Simulation summary

a-InGaZnO (In:Ga:Zn = 2:3:1), interstitial H (charge 0; as H on metal; nearest metals Zn at 1.8 Å, Ga at 2.2 Å, In at 2.5 Å, Ga at 3.2 Å and Ga at 3.4 Å) / HSE06 hybrid DFT (remark: not checked against measurements; a learned potential made the glass; the structure isn't a minimum in HSE06) / E(q) − ½[E(q−1) + E(q+1)], positive when this form is never stable, hydride only at -1: 2.20 eV
bare TiN(100) surface, C atom (in CH3; bonded to 3 H, and to Ti of the surface; one of 2 alike) of the adsorbed product of the step InMe2* → InMe* + Me* (earlier: InMe3 dissociates at its bond to Me), coverage 0.86 × 10¹⁴ cm⁻² / r2SCAN ΔSCF on r2SCAN+rVV10 geometries (remark: its lab check passed, but had no case like this; the program warned about the relaxation's electronic state; the product may have lower forms) / C 1s core-level binding energy (CLBE, Fermi-level reference, aligned to one measured peak): 283.12 eV
cubic Mo<sub>3</sub>Al (Pm-3n, #223), bismuth-on-molybdenum substitution / RPBE on r2SCAN geometries (remark: not checked against measurements) / dissolution energy of Bi with elemental bulk Bi and Mo as reference states: 3.99 eV
Mn_Si substitutional defect at the (111) twin boundary of MnP-type NiSi, areal solute density 0.88 atoms/nm² / r2SCAN meta-GGA (remark: the solute's site lies off the boundary plane) / nearest-neighbor Mn-Ni distance (shortest): 2.42 Å / nearest-neighbor Mn-Si distance (shortest): 2.64 Å / additional expansion perpendicular to the boundary plane vs. the clean boundary: 0.01 Å / Mn solute magnetic moment: 3.86 μ_B
initially clean GaAs(110) after adsorption of 13.3 O atoms per nm², A = 1.35 nm² per surface cell / r2SCAN+rVV10 (remark: a rebuilt layer, which a real surface needn't reach) / avg. Bader partial charge prior to modification, surface As binding 3 added O: -0.63 e / mean atoms-in-molecules (AIM) Bader charge after the modification for surface As having 3 added O in its coordination shell: 1.82 e
O vacancy near the interface of amorphous HfO<sub>2</sub> on single-layer WS<sub>2</sub>, distance to interface 2 = 6.1 Å, in a-HfO<sub>2</sub>, Hf coordination number 3 / TASK (remark: one site in one model; a nearby site is lower; a lower state of another sort isn't counted; not converged with the cell's size; a lower structure may be missing; the same calculation in HSE06 missed its lab check) / U_eff (q = +1): -0.63 eV
ordered Hf<sub>0.5</sub>Zr<sub>0.5</sub>O<sub>2</sub> (Pc, #7), tantalum–yttrium complex (Ta<sub>Hf</sub>–Y<sub>Hf</sub>), polar orthorhombic phase, Hf and Zr in alternate (001) planes, charge +1, spin 1/2, about C1 symmetry, nucleus: Zr with 7 O at 2.04 to 2.26 Å, 3.13 Å from the atom with the most spin / HSE06 hybrid DFT (remark: a lower, rearranged state exists) / C<sub>Q</sub>(⁹¹Zr): 21.6 MHz / asymmetry parameter η: 0.39 / spin density integrated over the atom's Voronoi cell: -0.008 electrons / net s-electron spin within the atom's projector augmented-wave sphere: -0.001 electrons / N<sub>d</sub>↑ − N<sub>d</sub>↓ in the atom's PAW sphere: -0.005 electrons
w-InN, vanadium-on-indium substitution, direction-averaged, q = +2, n<sub>def</sub> = 1e20 cm⁻³, carrier-phonon scattering not included / PBEsol (partly with r2SCAN force constants) + T-matrix and Boltzmann transport (remark: the same calculation in r2SCAN missed its lab check on dopants that give free carriers; the change in the bonds probably reaches beyond the atoms calculated; from a small supercell, whose images affect the defect strongly; the host's gap nearly or wholly closes in this functional) / lattice thermal conductivity at 300 K with defect scattering from the mass difference only: 75.7 W/m·K